Computed values

HSE06 hybrid DFT run on triclinic Co7Al12 [P-1, no. 2] finished: electronic density of states near the Fermi level (within about 0.4 eV) = 0.297 states/eV per atom
HSE06 hybrid DFT run on rhombohedral BaAg3Te3 [R-3, no. 148], neutral Ag vacancy, 28-atom cell finished: electronic density of states near the Fermi level (within about 0.4 eV) = 0.601 states/eV per atom
HSE06 hybrid DFT run on Sr3RhN3 [P63/m], In substituting for Rh, 1 in 4 finished: electronic density of states near the Fermi level (within about 0.4 eV) = 0.147 states/eV per atom
DFT (PBEsol) run on L12 TiIr3 [Pm-3m, no. 221], Mo incorporated on the Ti sublattice, 1 in 8 finished: electronic density of states near the Fermi level (within about 0.4 eV) = 0.645 states/eV per atom
r2SCAN meta-GGA run on triclinic ScCu2Zn10 [P-1, no. 2] finished: electronic density of states near the Fermi level (within about 0.4 eV) = 0.333 states/eV per atom
r2SCAN+SOC run on rhombohedral RuIr3O8 [R-3, no. 148], neutral antisite Ru on the Ir sublattice, 24-atom cell finished: electronic density of states near the Fermi level (within about 0.4 eV) = 0.568 states/eV per atom
HSE06 hybrid DFT run on tetragonal Mg12In3Bi [P4/mmm, no. 123], Pb incorporated on the Mg sublattice (site 1 of 5), 1 in 24 finished: electronic density of states near the Fermi level (within about 0.4 eV) = 0.339 states/eV per atom
r2SCAN meta-GGA run on orthorhombic W2NiB2 [Immm, no. 71] finished: electronic density of states near the Fermi level (within about 0.4 eV) = 0.298 states/eV per atom
r2SCAN+rVV10 run on Mo2Ru3Co2 [P3m1], Ni substituting for Co (site 4 of 4), 25% Ni finished: electronic density of states near the Fermi level (within about 0.4 eV) = 0.937 states/eV per atom, spin polarisation in the vicinity of the Fermi level = -19.30 %, total spin moment ms of the cell = 6.043 Bohr magnetons, maximum site-projected spin moment = 2.035 Bohr magnetons
r2SCAN+SOC run on tetragonal La2Au3 [I4/mmm, no. 139], Pt incorporated on the Au sublattice (next to 6 Au and 8 La), 1 in 15 finished: electronic density of states near the Fermi level (within about 0.4 eV) = 0.566 states/eV per atom
r2SCAN meta-GGA run on hexagonal Sc2HfZn6 [P6/mmm, no. 191], neutral Zn vacancy, 27-atom cell finished: electronic density of states near the Fermi level (within about 0.4 eV) = 0.643 states/eV per atom
HISS run on rhombohedral Sc4PtZn2Ga [R-3m, no. 166], Hf incorporated on the Sc sublattice (8-fold site), 1 in 16 finished: electronic density of states near the Fermi level (within about 0.4 eV) = 0.339 states/eV per atom
rVV10 run on 2H-tantalum disulfide, Sn incorporated on the S sublattice, 2.78% Sn (remark: doubtful: the cells may differ in a second way, such as a distortion that only some of them made, so their differences needn't come from the stated change) finished: electronic density of states near the Fermi level (within about 0.4 eV) = 0.551 states/eV per atom
r2SCAN+SOC run on half-Heusler MgNiSb, Cd incorporated on the Mg sublattice, 12.5% Cd finished: electronic density of states near the Fermi level (within about 0.4 eV) = 0.460 states/eV per atom
DFT-LDA run on tetragonal Cu2NiZnTe4 [I-42m, no. 121], Ag incorporated on the Cu sublattice, 1 in 8 finished: electronic density of states near the Fermi level (within about 0.4 eV) = 0.712 states/eV per atom
HSE06 hybrid DFT run on tetragonal ScPd6Sb [P4/mmm, no. 123], neutral Sc vacancy, 32-atom cell finished: electronic density of states near the Fermi level (within about 0.4 eV) = 0.293 states/eV per atom